First-principles data

Crystal  Space group  Method  Highest longitudinal-optic (LO) polar mode frequency [cm^-1]
monoclinic double perovskite MoCaSr2O6  -  r²SCAN  732
monoclinic ordered Sn0.75Ge0.25Se  #6  r2SCAN and r2SCAN+rVV10  217
Zn2SnO4  P4122  r²SCAN  657
triclinic VCaF6  #2  r2SCAN+U and HSE06  723